First-principles data

RbCu2Sb2 (space group I4/mmm)
functional: r2SCAN+rVV10
volume: 24 Å³ per atom

chalcopyrite cadmium germanium arsenide
functional: PBEsol
volume: 25 Å³ per atom